[LDA] Na₄H₄Cl₅F₃ in No. 8 (remark: doubtful: it includes the strain energy of another functional's geometry): energy of mixing from NaHF2 and NaHCl2 in the Pnnm structure = 49.81 meV/atom